Computed values

DFT-r2SCAN run on Li2 Nb1 O2 Pt1 (P6̄m2, no. 187) finished: calculated density = 8.35 g/cm3, ΔE vs. competing phases = 104 meV/atom, atomization energy per atom = 5.40 eV/atom, DOS at the Fermi level = 0.11 per eV per atom
DFT-r2SCAN run on B2 Nb1 Rh2 (Cc, no. 9) finished: magnetic moment = 0.00 μ_B/atom
DFT-r2SCAN run on Fe1 N1 Ni3 (Pm3̄m, no. 221) finished: site magnetic moment (max.) = 3.36 μB, net magnetization = 0.97 T, Fermi-level spin polarization magnitude = 68 %, lowest energy among non-FM spin configurations, referenced to FM = 6 meV per magnetic atom; vs measured: (Fe0.25Ni0.75)4N (alloy, γ' perovskite-type, Pm-3m): saturation moment per atom = 0.678 μB (powder, 80 K, vibrating sample magnetometer)
DFT-r2SCAN run on YbIn3 (Pm-3m) finished: ρ(300 K) for 8 nm × 8 nm wire from r2SCAN = 26.6 μΩ cm